| Formula | Space group | Case | Theory | Remark | Calculated widest gap near the Fermi level [eV] | Calculated gap between filled and empty levels [eV] | expt. |
|---|---|---|---|---|---|---|---|
| As3 Cd2 P1 Sn2 | C2, No. 5 | substitutional Zn impurity at the Cd site (ZnCd), substituted fraction x = 1/8 | TASK | - | 0.650 | 0.650 | - |
| rock-salt PbTe | Fm-3m, No. 225 | substitutional Re impurity at the Pb site (RePb), Re doping level: 6.25% | PBEsol | doubtful: the moment doesn't fit the electron count, so bands are partly filled on this k-mesh | 0.528 | 0.000 | undoped PbTe (Fm-3m): band gap = 0.31 eV (direct) |